Simulation summary

Compound, Symmetry, Method, Result
ErNiIn, P-62m, r2SCAN meta-GGA, a-axis plasma energy 3.0 eV; plasma frequency ωp along c 5.1 eV
LaIn3, Pm-3m, r2SCAN meta-GGA, Drude plasma frequency 6.0 eV; square root of the mean-square Fermi velocity 0.79 ×10⁶ m/s; electron–phonon coupling-weighted log-average phonon energy ħω_log 9.5 meV; Allen–Dynes root-mean-square phonon frequency ω2 11 meV; electron-phonon coupling constant λ times mean square phonon energy 70 meV²; phonon energy ħω where cumulative λ(ω) reaches λ/2 9.8 meV
RuRh2Ga3, P4/mmm, r2SCAN meta-GGA, a-axis plasma energy 4.9 eV; plasma frequency ωp along c 4.6 eV
CsCl-type LaTl, -, r2SCAN meta-GGA, Drude plasma frequency 3.5 eV; square root of the mean-square Fermi velocity 0.46 ×10⁶ m/s; N(EF) for both spins 0.72 per eV per atom; electron-phonon interaction constant λel-ph 0.40; transport electron-phonon coupling constant 0.62; phonon energy at 50% of the integrated transport EPC strength λtr 4.6 meV